Calculated properties

1. regular Hf atom (as a self-trapping site) near the interface of HfO2/SiO2 on Si(001), 0.7 Å into the amorphous SiO2 from interface 2, the first interface of SiO2 with HfO2, at a site bonded to 5 O: DFT (r2SCAN) (remark: one site in one model; shallow levels aren't counted) single stable charge state over the full range of E_F in the Si gap 0.00 e
2. wurtzite AlN with Zn on 8.33% of the cation sites and Zr on 8.33% of the cation sites, (0001) film at +3% biaxial strain, one quasi-random Al40Zn4Zr4N48 cell, lowest unconstrained path found for polarization reversal in 48 formula units: r2SCAN+rVV10 volume per cation at the transition state 22.48 Å3, c/a ratio at the transition state 1.499, calculated energy band gap (at the transition state) 2.52 eV
3. the aqueous cleavage of the Ge-O bond of Ge(SiH3)3-OH (a cluster model of SiGe) by HF with H3O⁺, 3 further explicit waters, etchant at 1 mol/L, its parts already together, associative path: r2SCAN-D4/SMD//B3LYP-D4 (remark: this method missed its lab check; no saddle was found, so a constrained structure stands in for it) first transition-state free energy with respect to infinitely separated reactants (germanium–fluorine bond formation and hydrogen transfer, 25 °C) 39.6 kJ/mol
4. hydroxylated α-Al2O3(0001) surface bearing 15.3 bridging OH per nm², reaction O-H* + (O)2SiH(NMe2)* → (O)3SiH* + HNMe2 (later ligand exchange; following O-H* + SiH(NMe2)3 → O-SiH(NMe2)2* + HNMe2 and then O-H* + O-SiH(NMe2)2* → (O)2SiH(NMe2)* + HNMe2; the grafted Si is bonded to two O of the surface), in-plane supercell area of 1.37 nm²: r2SCAN+rVV10 position of the slab's highest filled level on the vacuum scale following the reaction and release of any volatile product -5.99 eV, slab ε_LUMO referenced to the vacuum level (after the step, any evolved gas removed) -0.64 eV, outward dipole moment change Δμ per cell after the reaction step, relative to the surface before it, excluding any gas-phase product -0.20 e Å
5. CH2CHNCH2(ads) → CH2CHNCH(ads) + H(ads) on Al-terminated NiAl(100): RPBE//rev-vdW-DF2 activation energy from the adsorbed reactant 1.13 eV, E_TS − E(gas-phase reactant) -1.27 eV
6. amorphous oxide of In and Ga in the atomic ratio 1:2, O atom (bonded to 3 In; 3.10 Å from the defect) at an O vacancy holding one H (charge -1; as H on metal; the missing O was bonded to 3 In and 1 Ga; nearest metals Ga at 1.8 Å, In at 2.2 Å, In at 2.4 Å, In at 2.7 Å and Ga at 2.8 Å): DFT (r2SCAN) (remark: not checked against measurements; a learned potential made the glass; metals trap two of the electrons, and in HSE06 such forms are almost never as stable as charge +1; includes a lasting rearrangement of the glass; without the cell's charged background, about 0.2 eV higher per unit of positive charge; with the core hole its sign may differ) ΔE_B(O 1s, initial state) with respect to the pristine-film O average 0.18 eV, O 1s binding energy shift in the initial-state approximation, relative to the same atom without the defect 0.23 eV
7. amorphous In-Zn oxide (In:Zn = 1:5), H on metal at an O vacancy holding two H (charge 0): LAK on r2SCAN geometries (remark: such values missed their lab check, which had only other elements; a learned potential made the glass) site-averaged ²H NMR quadrupolar coupling magnitude C_Q (12 sites) 0.062 MHz, smallest absolute ²H quadrupole coupling constant C_Q among 12 sites 0.042 MHz, maximum magnitude of the ²H quadrupolar coupling constant C_Q over 12 sites 0.092 MHz, 1σ scatter of absolute ²H C_Q values over 12 sites 0.016 MHz, mean ²H abs(C_Q), 4 sites bonded to 1 In and 1 Zn 0.061 MHz, mean magnitude of the nuclear quadrupole coupling constant C_Q of ²H over the 4 sites bonded to 2 Zn 0.062 MHz
8. reaction Mo((CH3)3CN)2Cl2* + H* → Mo((CH3)3CN)2Cl* + HCl* on Mo(110) precovered with 11.4 H per nm², in-plane cell area 1.75 nm²: harmonic transition-state theory on r2SCAN+rVV10//rev-vdW-DF2 (remark: the same calculation in rev-vdW-DF2 missed its lab check on clean surfaces' barriers; only an estimate, as no saddle converged; may be too fast, as any rise to the separated fragments isn't counted) log10 of the forward rate constant in s⁻¹ at 200 °C, per site at unit coverages -17.4, log10 of the forward rate constant in s⁻¹ at 300 °C, per site at unit coverages -11.7, log10 of the forward rate constant in s⁻¹ at 400 °C, per site at unit coverages -7.8
9. single Bi atom adsorbed at an A-type, square-microfaceted step of Cu(111): r2SCAN+rVV10 (remark: this method missed its lab check on metal adatoms) energy change on adsorbing a free atom at the step's foot (negative if bound) -3.895 eV
10. amorphous SiO2 between Ru(0001) electrodes with 1.1 more O per nm², Si atom (bonded to 3 O at 1.61 to 1.67 Å and 1 Si at 2.51 Å; 1.2 Å from the defect's centre; 3.5 Å into the amorphous SiO2 from the electrode's outer plane) at an O vacancy (3.8 Å into the amorphous SiO2 from the electrode's outer plane) in a stack: r2SCAN ΔSCF (remark: atoms' shifts narrowly missed their lab check; one small model of the interface; the frozen core made Si's shifts 12% too large in test molecules) Si 2p chemical shift relative to the same atom in the absence of the defect -0.89 eV
11. monoclinic HfO2 (space group P21/c), N on O's site next to N on O's site, on the O site with 4 Hf neighbours at a mean 2.20 Å and the O site with 4 Hf neighbours at a mean 2.20 Å, net spin 0 μB at charge 0 and 1 μB at charge -1, in a metastable form at charge 0: DD-r2SCAN (remark: one charge is never the lowest (negative U)) transition level ε(0/-) measured from the VBM 3.05 eV, transition level ε(0/-) measured down from the CBM 3.53 eV
12. m-zirconia, strontium-vacancy pair (Sr_Zr–V_O), ground-state configuration in each charge state: DFT (r2SCAN) (remark: not checked against measurements) transition level ε(-/2-) measured from the VBM 4.10 eV, pressure coefficient of the (-1/-2) transition level relative to the valence band maximum 11 meV/GPa, pressure coefficient of the depth of the (-1/-2) charge transition level below the conduction band edge -11 meV/GPa
13. reaction I2* → 2 I* on Si-terminated MnP-type RhSi(011) (axes b < a < c) precovered with 8.8 Cl per nm², in-plane cell area 1.58 nm²: rev-vdW-DF2 (remark: this method missed its lab check on clean surfaces' barriers; the saddle has no imaginary mode on a rigid slab; any barrier to entering the layer is left out) E_TS − E(gas-phase reactant) -0.18 eV
14. the reaction Ru(cymene)* → Ru(cyclo[C(C(CH3)2)CHCHC(CH3)CHCH])* + H* on Ru(0001), cymene: p-cymene: harmonic transition-state theory on r2SCAN+rVV10//rev-vdW-DF2 (remark: the same calculation in rev-vdW-DF2 missed its lab check on barriers; an adsorbate's ring lies on the surface, and has nearly left its metal) log10 k_b (s⁻¹ per site, unit coverages) at 300 °C -0.5
15. a 2-atom Fe cluster on bare AlN(10-10), lowest form found, unreacted with the surface: r2SCAN+rVV10 (remark: this method missed its lab check) island binding energy per atom with respect to well-separated adatoms (> 0 if bound) 0.38 eV, dissociation energy for loss of one atom as an isolated adatom 0.76 eV, excess energy per atom relative to the bulk metal 1.78 eV, average energy per atom needed to remove all atoms of the cluster from the surface to vacuum as free atoms 3.10 eV
16. orthorhombic nickel monosilicide (space group Pnma, orthorhombic), Ge_Si–C_Ni pair with C off-center, MnP prototype, 96 sites in the supercell, d = 3.41 Å, site distance 3.93 Å, common host neighbours: 1, 4 Si + 1 Ni around C: DFT (r2SCAN) change in relaxation volume upon pair formation 0.0 Å3, greatest distance moved by a host atom 0.65 angstrom, Ge Bader charge 0.24 e, minimum Ge-Ni distance 2.31 angstrom, off-centre shift of germanium relative to its lattice site 0.05 angstrom, C Bader charge -2.53 e
17. migration of S atoms along the symmetric Σ7 [-111] tilt grain boundary on the (321) plane in fcc Rh: DFT (r2SCAN) (remark: this method missed its lab check) E_a along [-111], with any defect formation energy included 1.41 eV, E_a along [1-45], with any defect formation energy included 1.87 eV, activation energy in the easiest direction minus the bulk value -0.76 eV, segregation-corrected activation energy difference, Q_gb + E_seg − Q_bulk (easiest direction) -2.31 eV
18. cubic rhodium aluminide (space group Pm-3m, cubic), substitutional vanadium impurity at the aluminum site: RPBE on r2SCAN geometries (remark: not checked against measurements) dissolution energy of V with elemental bulk V and Al as reference states 1.80 eV
19. third intermediate in the aqueous oxidation of the In-P bond of In(OH)2(H2O)-PH2 (a cluster model of InP) by H2O2, 1 further explicit water, etchant at 1 mol/L, multistep oxidation; at this point: with the bond whole and a new group other than water on the metal after the oxidant has split: ωB97M-V/SMD//B3LYP-D4 WBI(In–P_leaving) 0.57, charge of the central In in Knizia's intrinsic atomic orbital scheme 1.44 e, q_IAO(leaving P) 0.76 e
20. Ge4SeS3 (space group P-1), Cu on Ge's site, an ordered alloy, on the 2i site with 2 S + 1 Se neighbours at a mean 2.48 Å, with the pure elements as reservoirs: hybrid DFT (HSE06) (remark: not checked against measurements) formation energy with the Fermi level at midgap -0.17 eV, lowest-formation-energy charge state at midgap -1 e, E_form at the VBM (q = 0) 0.54 eV, E_form at the VBM (q = -1) 0.65 eV, E_form at the VBM (q = -3) 3.91 eV
21. GaAl7N8 (space group Cm), Ir on Ga's site, an ordered alloy: hybrid DFT (HSE06) (remark: spin-orbit coupling matters here, and is left out; less sure for a partly filled d or f shell; the host's gap may be too narrow) transition level ε(-/2-) measured from the VBM 4.26 eV, transition level ε(-/2-) measured down from the CBM 0.97 eV
22. perovskite BaZrO3 with 1 Al for Zr and 1 Nb for Zr in 8 formula units, lowest arrangement found, stress-free, space group P4/m, pseudocubic axes a ≤ b ≤ c, single domain at 0 K and fixed strain: DFT (LDA) (remark: the same calculation in r2SCAN+rVV10 missed its lab check; its symmetry isn't settled) mean static relative permittivity 71.7, static ε_r (E ∥ a) 71.8, static ε_r along b 71.8, ε_c(0) 71.6
23. amorphous ZrO2 on amorphous SiO2, Si atom (bonded to 3 O at 1.63 to 1.68 Å and 1 Si at 2.58 Å; 1.4 Å from the defect's centre; 2.0 Å into the amorphous SiO2 from the interface) at an O vacancy (charge 0; 3.1 Å into the amorphous SiO2 from the interface) in a stack: hybrid DFT (HSE06) (remark: one small model of the interface) ground-state intrinsic atomic orbital charge q_IAO of Si 1.32 e
24. the reaction CH3CH2CH3* → CH3CH2CH2* + H* on Si/Ti-terminated Ti5Si3(0001): rev-vdW-DF2 (remark: the program warned about an electronic state) breaking C-H bond distance at the TS 1.46 angstrom, absolute value of the transition-state imaginary frequency, frozen slab 891 cm^-1, Bader charge on the adsorbate in the transition state (net) -0.60 e, ZPE correction to the forward barrier -0.14 eV